DFT results

- ordered Sc0.5In0.5N (100) surface (space group #12), 13.7 Å film: MACE-MPA-0 (machine-learned potential) E_surf 0.83 J/m^2
- Al2GaP3 (11-20) surface (space group #156), 3.9 Å film: PBE (remark: doubtful: it includes the strain energy of another functional's geometry) E_surf 0.67 J/m^2
- NbAsP (space group C2/m), (100) surface, 15.8 Å film: r2SCAN E_surf 2.21 J/m^2
- ordered Ge1.5Si1.5C (11-20) surface (space group #156), 5.0 Å film: PBEsol E_surf 0.77 J/m^2
- In6P3SbAs2 (10-10) surface (space group #157), 12.8 Å film: MACE-MPA-0+D3(BJ) (machine-learned potential) E_surf 0.63 J/m^2
- TlAs (110) surface (space group #216), 13.5 Å film: PBEsol (remark: doubtful: it includes the strain energy of another functional's geometry) E_surf 0.38 J/m^2
- CuPt-ordered In0.5Ga0.5Sb (11-20) surface, 4.5 Å film: LDA (remark: doubtful: it includes the strain energy of another functional's geometry) E_surf 0.46 J/m^2
- Fe2Ni (space group P-3m1), (10-10) surface, 13.5 Å film: PW91 (remark: doubtful: it includes the strain energy of another functional's geometry) E_surf 2.43 J/m^2